Mo1 N1 Nb1 [P4/nmm]
functional: vdW-DF3-opt2
electronic density of states near the Fermi level (within about 0.2 eV): 0.306 states/eV per atom

As2 In4 N1 P1 [P3m1], biaxial ε∥ = +1.5%, (101̄0) plane
functional: DFT-PBEsol
electronic density of states near the Fermi level (within about 0.2 eV): 0.119 states/eV per atom
E_strained − E_unstrained: 3.607 meV per atom
mean biaxial stress (tension positive): 1.573 GPa

RhAg4 [I4/m], -1.2% uniaxial strain along [001]
functional: DFT-r2SCAN
electronic density of states near the Fermi level (within about 0.2 eV): 0.411 states/eV per atom
E_strained − E_unstrained: 0.454 meV per atom
uniaxial normal stress (compression negative): -0.719 GPa

Ir1 Pt1 Si1 [P4/nmm], at the lattice parameters of PtNiSi
functional: r2SCAN+rVV10
electronic density of states near the Fermi level (within about 0.2 eV): 0.389 states/eV per atom